Computed values

LAK on r2SCAN geometries gives a Zn atom (bonded to 4 O; 3.66 Å from the defect) at interstitial H (charge -1; as H on metal; nearest metals Ga at 1.8 Å, Zn at 1.8 Å, Zn at 2.0 Å, Ga at 2.7 Å and In at 3.5 Å) in a-InGaZnO4 model prepared by cooling at 270 K/ps (remark: such values missed their lab check; a learned potential made the glass; usually not the lowest form at this charge) a ⁶⁷Zn quadrupole coupling constant (C_Q) of 19.0 MHz.

r2SCAN on r2SCAN+rVV10 geometries gives a surface O atom (bonded to 2 Si; 2.8 Å below the surface's top heavy atom; one of 14 alike) of amorphous SiO2 surface at a coverage of 4.1 OH per nm² (remark: one small patch, and a learned potential made the glass; the surface is metastable, as it has a lower form) a ground-state q_Bader(O) of -1.62 e, a final-state Bader charge of O, including the core-hole charge of -0.90 e and a difference between the highest and lowest initial-state O 1s shifts of like atoms of 0.65 eV.